Crystal & Space group & System & Method & Remark & Result \\
\hline
SnS2 (tin disulfide) & P-3m1, #164 & 1T polytype, pulled in tension in the [0001] direction, other stresses relaxed & r²SCAN+rVV10 & - & transverse strain (perpendicular to the load and to [2-1-10], at 10% tensile strain) -0.3 %; transverse strain (perpendicular to the load and to [2-1-10], at 11.2% tensile strain) -0.3 %; transverse strain (perpendicular to the load and to [2-1-10], at 12.5% tensile strain) -0.3 %; transverse strain (perpendicular to the load and to [2-1-10], at 15% tensile strain) -0.3 %; transverse strain (perpendicular to the load and to [2-1-10], at 17.5% tensile strain) -0.3 % \\
Cu (copper) & Fm-3m, #225 & periodically ordered alloy containing 1 Ru_Cu per 16 Cu lattice sites, charge-neutral Cu15Ru supercell (Im-3m) under uniaxial tensile stress along [110] & r²SCAN & run without spin, though a magnetic state lies lower at the highest stress & transverse strain (along [001], at 1% tensile strain) -0.9 %; transverse strain (along [001], at 2.5% tensile strain) -2.2 %; transverse strain (along [001], at 5% tensile strain) -4.7 %; transverse strain (along [001], at 6.2% tensile strain) -6.2 %; transverse strain (along [001], at 6.8% tensile strain) -6.8 %; transverse strain (along [001], at 7.5% tensile strain) -7.7 % \\
TiN (titanium nitride) & Fm-3m, #225 & periodically ordered alloy containing 1 Hf_Ti per 8 Ti lattice sites, neutral Ti7HfN8 cell of symmetry Fm-3m, in tension along [100], other stresses relaxed & r²SCAN & - & transverse strain (along [010], at 1% tensile strain) -0.2 %; transverse strain (along [010], at 2.5% tensile strain) -0.4 %; transverse strain (along [010], at 5% tensile strain) -0.8 %; transverse strain (along [010], at 7.5% tensile strain) -1.1 %; transverse strain (along [010], at 10% tensile strain) -1.4 %; transverse strain (along [010], at 12.5% tensile strain) -1.8 % \\
W (tungsten) & Im-3m, #229 & periodically ordered alloy containing 1 Ru_W per 16 W lattice sites, charge-neutral W15Ru cell with Pm-3m symmetry, uniaxial tensile loading along [100], all other stress components relaxed to zero & r²SCAN & - & transverse strain (along [010], at 1% tensile strain) -0.3 %; transverse strain (along [010], at 2.5% tensile strain) -0.7 %; transverse strain (along [010], at 5% tensile strain) -1.4 %; transverse strain (along [010], at 7.5% tensile strain) -2.1 %; transverse strain (along [010], at 10% tensile strain) -2.9 %; transverse strain (along [010], at 12.5% tensile strain) -3.7 % \\